Crystal  Symmetry  Case  Theory  Remark  Total spin magnetic moment of the cell [μ_B]  Largest on-site spin moment [μ_B]
In$_2$CdO$_4$  I4$_1$/amd, No. 141  $\mathrm{Co_{Cd}}$ center, 1 out of 4  r2SCAN+rVV10  -  3.02  2.597
Cd$_2$OS  Pnma, No. 62  $\mathrm{Cd_{i}}$[0] center, supercell of 32 atoms  BEEF-vdW  -  0.000  0.000
scheelite-type ZrSiO$_4$  -  $\mathrm{Mg_{Zr}}$ center, 1 out of 8  DFT-r2SCAN  -  2  0.181
Fe$_2$Cs$_4$O$_5$  C2/c, No. 15  $\mathrm{v_{O}}$[0] center (site 2 of 3), supercell of 44 atoms  r2SCAN+rVV10  not the ground state  38  3.728